DFT results

[r²SCAN] HfSi2 [Cmcm, #63], Cl on Si's site near Si on Hf's site: distance from the Cl defect atom to the nearest Si site of the perfect lattice = 0.48 Å